Calculated properties

When tetragonal AlGa4Ir [I4/mcm] is calculated with PBEsol, the density of states within about 0.4 eV of the Fermi level is 0.372 states/eV per atom, the shear modulus (Hill average) is 33.38 GPa, the Young's modulus (Hill average) is 90.98 GPa, the elastic constant C11 is 163.1 GPa, the elastic constant C12 is 59.88 GPa and the elastic constant C13 is 84.43 GPa.
When B2 AlRh [Pm-3m] is calculated with PBEsol, the density of states within about 0.4 eV of the Fermi level is 0.327 states/eV per atom.